Computed values

Crystal; System; Theory; Remark; Result
the reaction Al(Me-amd)I* → Al(Me-amd)* + I* on Al/Ir-terminated IrAl(110); Me-amd: N,N'-dimethylacetamidinate; RPBE//rev-vdW-DF2; -; reaction barrier measured from the adsorbed reactant 0.10 eV
Mo(OH)Cl₄* → MoOCl₄* + H* on the Si-terminated Mo₃Si(110) surface; -; optB88-vdW//rev-vdW-DF2; the same calculation in rev-vdW-DF2 missed its lab check; reaction barrier measured from the adsorbed reactant 1.03 eV
*CHCH₂CHC → *CCH₂CHC + *H over Ir(211); -; RPBE//rev-vdW-DF2; -; reaction barrier measured from the adsorbed reactant 0.27 eV
*NH₃ → *NH₂ + *H over Ru(0001); -; r2SCAN+rVV10//rev-vdW-DF2; the same calculation in rev-vdW-DF2 missed its lab check; "reaction barrier measured from the adsorbed reactant 1.24 eV; E_TS − E(gas-phase reactant) -0.06 eV"
SiF₂N(CH₃)₂(ads) → SiFN(CH₃)₂(ads) + F(ads) on Si-terminated IrSi(011) (axes b < a < c); -; rev-vdW-DF2; this method missed its lab check; reaction barrier measured from the adsorbed reactant 0.63 eV
*CH₂CH → *CH₂C + *H over Mo(110); -; r2SCAN+rVV10//rev-vdW-DF2; the same calculation in rev-vdW-DF2 missed its lab check; reaction barrier measured from the adsorbed reactant 0.73 eV
reaction Si(CH3)(OCH(CH2N(CH3)2)(CH3))* → dmap* + SiCH3* on Cu(111); dmap: 1-dimethylamino-2-propoxide; optB88-vdW//rev-vdW-DF2; the same calculation in rev-vdW-DF2 missed its lab check; reaction barrier measured from the adsorbed reactant 1.31 eV
fragmentation of adsorbed CH₃N(CH₃)CH₂CHN(CH₃)CH₃ into CH₃N(CH₃)CH₂CH and N(CH₃)₂ adspecies on Si-terminated CoSi₂(111); -; rev-vdW-DF2; this method missed its lab check; reaction barrier measured from the adsorbed reactant 0.61 eV
Si₂(ads) → 2 Si(ads) on Rh(211); -; rev-vdW-DF2; "this method missed its lab check; an adsorbate's atoms are at most weakly bonded to each other; the barrier may be too low, as DFT didn't follow the whole path"; reaction barrier measured from the adsorbed reactant 0.53 eV
loss of one O atom from adsorbed WO₂I to the surface, forming WOI* and O*, on Si-terminated WSi₂(112) in the tetragonal phase; -; RPBE//rev-vdW-DF2; the saddle has no imaginary mode on a rigid slab; reaction barrier measured from the adsorbed reactant 1.29 eV
HCl* decomposition to Cl* and H* over the silicon-terminated (021) facet of C49 TiSi₂ (indexed with a < c < b); -; r2SCAN+rVV10//rev-vdW-DF2; the same calculation in rev-vdW-DF2 missed its lab check; "reaction barrier measured from the adsorbed reactant 0.05 eV; E_TS − E(gas-phase reactant) -0.19 eV"
oxygen transfer to the surface (CO₂* → CO* + O*) on tetragonal MoSi₂(112) with Si termination and an initial O adatom density of 7.3 nm⁻²; slab cell with a surface area of 1.24 nm²; r2SCAN+rVV10//rev-vdW-DF2; "the same calculation in rev-vdW-DF2 missed its lab check on clean surfaces' barriers; the surface itself rearranges; the layer rearranges into a lower form than its reference; the layer has a lower arrangement that the search missed; counts from the reactant's rearranged layer; the top may be too high, as its layer is in a higher form than the reactant's; may include a further rebuilding of the surface; only an estimate, as no saddle converged"; "reaction barrier measured from the adsorbed reactant 1.13 eV; activation barrier for the back reaction starting from separately adsorbed products 2.14 eV"
reaction Ni(Me-amd)2* → Ni(Me-amd)* + Me-amd* on Si-terminated NiSi2(111); Me-amd: N,N'-dimethylacetamidinate; rev-vdW-DF2; this method missed its lab check; "reaction barrier measured from the adsorbed reactant 0.48 eV; E_TS − E(gas-phase reactant) -3.48 eV"
CH₃NCH₂* → CH₂NCH₂* + H* on N/Ti-terminated TiN(100); -; optB88-vdW//rev-vdW-DF2; the same calculation in rev-vdW-DF2 missed its lab check; "reaction barrier measured from the adsorbed reactant 0.89 eV; E_TS − E(gas-phase reactant) -0.24 eV"
F transfer from adsorbed SiF₄ to the Ni/Si-terminated NiSi(010) surface (unit cell with b < a < c) to give SiF₃* and F*; -; RPBE//rev-vdW-DF2; -; "reaction barrier measured from the adsorbed reactant 1.01 eV; E_TS − E(gas-phase reactant) 1.10 eV"
reaction SiF₃I(a) → SiF₃(a) + I(a) on RhSi(011) in the MnP structure with Si termination (axes b < a < c); -; RPBE//rev-vdW-DF2; the reactant is unbound in this method, so this means little; reaction barrier measured from the adsorbed reactant 0.80 eV